Calculated properties

crystal & space group & functional & result \\
\hline
Rh-Pd-Pt compound RhPd$_{2}$Pt$_{8}$ & C2/m & r2SCAN & electrons per atom (filled shells, Rh 4d) 8.1; band centre from the Fermi level (filled shells, Rh 4d) -2.80 eV; electrons per atom (filled shells, Pd 4d) 9.2; band centre from the Fermi level (filled shells, Pd 4d) -2.85 eV; electrons per atom (filled shells, Pt 5d) 8.9; band centre from the Fermi level (filled shells, Pt 5d) -3.40 eV \\
La2Pd3Si2 & C2/m & r2SCAN & volume 20.1 Å³ per atom \\
La$_{2}$Rh$_{12}$Si$_{7}$ (lanthanum rhodium silicide) & P-6 & r2SCAN & resistivity times mean free path along worst axis 51.2 ×10⁻¹⁶ Ω m² \\
Cu$_{2}$S$_{2}$TeZr & C2/m & r2SCAN & elastic constant (C11) 88.9 GPa; elastic constant (C12) 35.1 GPa; elastic constant (C13) 30.3 GPa; elastic constant (C22) 108 GPa; elastic constant (C23) 29.0 GPa; elastic constant (C33) 50.9 GPa \\
Zr-Ni-Sn compound ZrNi$_{9}$Sn$_{2}$ & P4/mmm & r2SCAN & states at the Fermi level 0.32 per eV per atom \\
Ru-Zn-Sn compound RuZnSn$_{4}$ & I4/mcm & r2SCAN & volume 20.9 Å³ per atom \\
LiBa$_{2}$CoH$_{6}$ (lithium barium cobalt hydride) & P-3m1 & r2SCAN & mean electron mass 1.00 electron masses \\
Ba$_{3}$Bi$_{2}$O$_{6}$ (barium bismuth oxide) & I4/mmm & r2SCAN & bulk over shear modulus 2.40; longitudinal sound speed 4.09 km/s; transverse sound speed 2.12 km/s; mean sound speed 2.37 km/s; Debye temperature 263 K; minimum lattice thermal conductivity 0.64 W/(m K) \\
Mg$_{6}$NiCrO$_{8}$ (magnesium nickel chromium oxide) & P4/mmm & r2SCAN+U & quadrupole coupling size (Cr) 34.5 MHz; highest NQR line (Cr) 17.2 MHz \\
Cs$_{4}$Au$_{2}$BiAs (cesium gold bismuth arsenide) & Amm2 & r2SCAN+rVV10 & nearest neighbours (Au–As) 2.49 Å; nearest neighbours (Au–Bi) 2.75 Å; nearest neighbours (Cs–Au) 3.61 Å; nearest neighbours (Cs–As) 3.72 Å \\
Mg-Pd compound Mg$_{5}$Pd & P-62m & r2SCAN & mean interband ε2 from 800 to 2500 nm 25 \\
SbTe2 & P-3m1 & r2SCAN+rVV10 & field gradient Vzz (Sb) 4.79 ×10²¹ V/m²; field gradient's asymmetry (Sb) 0.00; quadrupole coupling size (Sb) 62.8 MHz; highest NQR line (Sb) 18.9 MHz; field gradient Vzz (Te) 9.34 ×10²¹ V/m²; field gradient's asymmetry (Te) 0.00 \\